Computed values

| Crystal | Space group | System | Theory | Result |
|---|---|---|---|---|
| Al2 N1 P1 | P3m1 | neutral Vac_N, 36-atom supercell, referenced to the pure elements | PET-OMat-S (machine-learned potential) | formation energy 3.31 eV |
| H2 Mg2 O3 | P-3m1 | N_O (6-fold site), on 1 of 12 sublattice sites | r²SCAN+D3(BJ) | net spin magnetisation per cell 1 μ_B; maximum site-projected spin moment 0.566 μ_B |